Simulation summary

DFT (r2SCAN) run on tetragonal Ni₅Cr (P4/mmm, tetragonal) finished: DOS within ~0.4 eV of EF = 1.148 states/eV per atom, spin polarization P close to the Fermi level = -40.61 %, maximum site-projected spin moment = 0.833 μB
r2SCAN+rVV10 run on MnZnO2 (P-4m2) finished: DOS within ~0.4 eV of EF = 0.130 states/eV per atom, spin polarization P close to the Fermi level = 97.29 %, maximum site-projected spin moment = 4.175 μB, mixing energy relative to ZnO and MnO in the F-43m structure = -14.61 meV per atom
HSE12 run on trigonal Ti₂Zr₃VN₆ (P-3m1, trigonal), lattice parameters set to HfZr₃Ti₂N₆ values finished: DOS within ~0.4 eV of EF = 0.349 states/eV per atom
WC run on Y3Ru2Au (P4/mmm) finished: DOS within ~0.4 eV of EF = 0.527 states/eV per atom
PBEsol+SOC run on Si6MoWCo4 (I4/mmm) finished: DOS within ~0.4 eV of EF = 0.729 states/eV per atom
r2SCAN+SOC run on La8AgAuAl2 (I4/mmm) finished: DOS within ~0.4 eV of EF = 0.972 states/eV per atom
DFT-PBEsol run on AuGeSeS2 (C2/m) finished: DOS within ~0.4 eV of EF = 0.478 states/eV per atom
DFT (LDA) run on orthorhombic BiY₄AsO₄ (Cmmm, orthorhombic) finished: DOS within ~0.4 eV of EF = 0.140 states/eV per atom, highest Γ-point phonon frequency of the simulation cell = 639.4 1/cm
optB88-vdW run on CoPt2Ni (C2/m) finished: DOS within ~0.4 eV of EF = 1.393 states/eV per atom, spin polarization P close to the Fermi level = -57.15 %, maximum site-projected spin moment = 1.866 μB
hybrid DFT (HSE06) run on TaN (P63/mmc) finished: DOS within ~0.4 eV of EF = 0.205 states/eV per atom
hybrid DFT (HSE06) run on orthorhombic Bi₂Ti₄Sb₅As (Amm2, orthorhombic), +2.4% biaxial strain parallel to (010), zero out-of-plane strain finished: DOS within ~0.4 eV of EF = 0.293 states/eV per atom, E(ε) − E(0) = 16.81 meV per atom, average of the two in-plane principal stresses (tension taken as positive) = 4.992 GPa
OFR2 run on Si6GeCSn4 (C2) finished: DOS within ~0.4 eV of EF = 0.127 states/eV per atom
DFT-PBEsol run on Sr8RuPt3 (Pm-3m) finished: DOS within ~0.4 eV of EF = 0.706 states/eV per atom, Hill-averaged shear modulus GH = 14.39 GPa, VRH Young's modulus = 38.14 GPa, c11 = 83.15 GPa, c12 = 13.10 GPa, c44 = 7.14 GPa
DFT (r2SCAN) run on monoclinic Zr₂VSe₂S₄ (C2/m, monoclinic) finished: DOS within ~0.4 eV of EF = 0.322 states/eV per atom, spin polarization P close to the Fermi level = 74.60 %, maximum site-projected spin moment = 1.171 μB
hybrid DFT (HSE06) run on hexagonal GaAlCo₃Sr (P6₃/mmc, hexagonal) finished: DOS within ~0.4 eV of EF = 0.288 states/eV per atom, spin polarization P close to the Fermi level = 51.38 %, maximum site-projected spin moment = 1.873 μB
rVV10 run on monoclinic Hg₂Pb₄S₃Se₃ (C2/m, monoclinic) finished: DOS within ~0.4 eV of EF = 0.159 states/eV per atom
optB86b-vdW run on Cu10AgAu (C2/m) finished: DOS within ~0.4 eV of EF = 0.301 states/eV per atom
DFT (r2SCAN) run on Mn3Si (Pm-3n) finished: DOS within ~0.4 eV of EF = 1.009 states/eV per atom, spin polarization P close to the Fermi level = 48.19 %, maximum site-projected spin moment = 1.789 μB; vs experiment: Mn3Si (DO3, Fm-3m): ordered moment 0.19 μB (for Mn, A,C site)
DFT (LDA) run on hcp Ca (P63/mmc) finished: DOS within ~0.4 eV of EF = 1.542 states/eV per atom
AM05 run on orthorhombic Sn₂Zn₂La₃ (Immm, orthorhombic) finished: DOS within ~0.4 eV of EF = 0.881 states/eV per atom
rVV10 run on LiS8 (C2/m) finished: DOS within ~0.4 eV of EF = 0.272 states/eV per atom, highest Γ-point phonon frequency of the simulation cell = 665.0 1/cm
DFT (r2SCAN) run on orthorhombic W₇Cr₂V₃ (Immm, orthorhombic), +2.4% (100) biaxial strain finished: DOS within ~0.4 eV of EF = 0.519 states/eV per atom, E(ε) − E(0) = 21.63 meV per atom, average of the two in-plane principal stresses (tension taken as positive) = 9.426 GPa
DFT (r2SCAN) run on Mo3Rh5 (Amm2) finished: DOS within ~0.4 eV of EF = 0.756 states/eV per atom
DFT-PBEsol run on monoclinic Pb₃SnO₈ (Pm, monoclinic) finished: DOS within ~0.4 eV of EF = 0.492 states/eV per atom, Hill-averaged shear modulus GH = 44.28 GPa, VRH Young's modulus = 116.9 GPa, highest Γ-point phonon frequency of the simulation cell = 571.8 1/cm, mixing energy relative to PbO₂ and SnO₂ in the Pnma structure = 9.388 meV per atom, Poisson's ratio νH in the Hill approximation = 0.320
DFT (LDA) run on tetragonal AuAg₂Y₂Ca (I4mm, tetragonal) finished: DOS within ~0.4 eV of EF = 0.696 states/eV per atom
r2SCAN+D3(BJ) run on monoclinic Sn₂ReTiS₈ (C2/m, monoclinic), lattice parameters set to ZrReSn₂S₈ values finished: DOS within ~0.4 eV of EF = 0.467 states/eV per atom
DFT (r2SCAN) run on La2SnGe (Pm) finished: DOS within ~0.4 eV of EF = 0.725 states/eV per atom, highest Γ-point phonon frequency of the simulation cell = 156.7 1/cm, mixing energy relative to LaSn and LaGe in the Cmcm structure = 21.06 meV per atom
HSE12s run on CeY3Ag2 (P4/mmm) (remark: doubtful: the average over energy may be far from the value at the Fermi level itself, and can even change the other way) finished: DOS within ~0.4 eV of EF = 0.838 states/eV per atom
HSE03 run on monoclinic Mo₁₀TiTa (C2/m, monoclinic) finished: DOS within ~0.4 eV of EF = 0.409 states/eV per atom, mixing energy relative to TiMo₅ and TaMo₅ in the Cmmm structure = -1.864 meV per atom
AM05 run on monoclinic Zn₂Ti₃ZrN₂ (Pm, monoclinic) finished: DOS within ~0.4 eV of EF = 0.556 states/eV per atom
HISS run on tetragonal Zn₂La₃ (I4/mmm, tetragonal) finished: DOS within ~0.4 eV of EF = 0.765 states/eV per atom
DFT (LDA) run on Bi-IV (Cmce) finished: DOS within ~0.4 eV of EF = 0.544 states/eV per atom